reaction Ni(CH3C(O)CC(CH3)O)(acac)* → Ni(acac)* + CH3C(O)CC(CH3)O* on Al/Ni-terminated NiAl(110), acac: acetylacetonate by optB88-vdW//rev-vdW-DF2 (remark: the same calculation in rev-vdW-DF2 missed its lab check; no saddle was found on the path) -> peak energy of the proposed reaction pathway with respect to the adsorbed reactant 0.25 eV
SiOC(CH$_3$)(CHC(CH$_3$)(O))_ad → acac_ad + Si_ad on iridium (211), acac: acetylacetonate by RPBE//rev-vdW-DF2 (remark: a much lower path may exist; an earlier saddle may be higher; no saddle, and the path may rise further) -> peak energy of the proposed reaction pathway with respect to the adsorbed reactant 1.28 eV
bond scission of adsorbed Co(PF$_3$)$_3$ that gives Co(PF$_3$)$_2$* and PF$_3$* on the Si-terminated (111) surface of CoSi$_2$ by optB88-vdW//rev-vdW-DF2 (remark: the same calculation in rev-vdW-DF2 missed its lab check; no saddle, as the path falls straight to the products) -> peak energy of the proposed reaction pathway with respect to the adsorbed reactant 0.47 eV
reaction CuCl* → Cu* + Cl* on Al-terminated θ-CuAl2(001) precovered with 3.4 CH3CH(CH2)CH3 per nm², supercell area of 1.46 nm² by RPBE//rev-vdW-DF2 (remark: the surface itself rearranges; the layer rearranges into a higher form than its reference, and a lower one may exist; no saddle, as the path falls straight to the products) -> peak energy of the proposed reaction pathway with respect to the adsorbed reactant 0.04 eV, ΔE from the separately adsorbed products to the top of the proposed path 0.84 eV, top of the proposed energy profile, with the gas-phase reactant as the zero of energy -2.16 eV
the reaction MoO2Br* → MoOBr* + O* on Mo(321) by optB88-vdW//rev-vdW-DF2 (remark: the same calculation in rev-vdW-DF2 missed its lab check; no saddle was found on the path) -> peak energy of the proposed reaction pathway with respect to the adsorbed reactant 0.55 eV
dissociation step O$_2$(a) → 2 O(a) over Ru(0001) with an acac surface density of 1.9 nm⁻², 1.59 nm² cell, acac: acetylacetonate by RPBE//rev-vdW-DF2 (remark: an adsorbed state may be short-lived; no saddle, as the path falls straight to the products) -> peak energy of the proposed reaction pathway with respect to the adsorbed reactant 0.04 eV
dissociation of adsorbed Al(CH$_3$CH(CH$_2$)CH$_3$)I into adsorbed Al(CH$_3$CH(CH$_2$)CH$_3$) and adsorbed I on the Al-terminated Al$_3$Ta(110) surface by RPBE//rev-vdW-DF2 (remark: no saddle was found on the path; the top lies below the separated reactants or products) -> peak energy of the proposed reaction pathway with respect to the adsorbed reactant 0.11 eV
the reaction Ti(CH3)Cl2* → Ti(CH3)Cl* + Cl* on Al-terminated γ-TiAl(110) by RPBE//rev-vdW-DF2 (remark: may include the slab's own magnetism; no saddle was found on the path) -> peak energy of the proposed reaction pathway with respect to the adsorbed reactant 0.33 eV
reaction Rh(Me-amd)(CO)2* → Rh(CO)2* + Me-amd* on Si-terminated MnP-type RhSi(011) (axes b < a < c), Me-amd: N,N'-dimethylacetamidinate by RPBE//rev-vdW-DF2 (remark: no saddle, as the path falls straight to the products) -> peak energy of the proposed reaction pathway with respect to the adsorbed reactant 0.10 eV, top of the proposed energy profile, with the gas-phase reactant as the zero of energy -1.53 eV
the reaction cyclo[C(CH2CH3)CH2CH2CH2CH2]* → cyclo[C(CH2CH3)CH2CH2CH2CH]* + H* on Al/Co-terminated CoAl(110) by r2SCAN+rVV10//rev-vdW-DF2 (remark: the same calculation in rev-vdW-DF2 missed its lab check; no saddle, as the path falls straight to the products; the slab's lower magnetic state isn't used; the top lies below the separated reactants or products) -> peak energy of the proposed reaction pathway with respect to the adsorbed reactant -0.06 eV
reaction Ru(EtCp)* → Ru* + (EtCp)* on Al-terminated RuAl(100) by optB88-vdW//rev-vdW-DF2 (remark: the same calculation in rev-vdW-DF2 missed its lab check; no saddle, and the path may rise further) -> peak energy of the proposed reaction pathway with respect to the adsorbed reactant 1.54 eV
elementary step TaF$_5$* → TaF$_4$* + F* on the N-terminated (10$\bar{1}$1) surface of ε-phase TaN by optB88-vdW//rev-vdW-DF2 (remark: the same calculation in rev-vdW-DF2 missed its lab check; no saddle was found on the path) -> peak energy of the proposed reaction pathway with respect to the adsorbed reactant 0.11 eV, top of the proposed energy profile, with the gas-phase reactant as the zero of energy -3.38 eV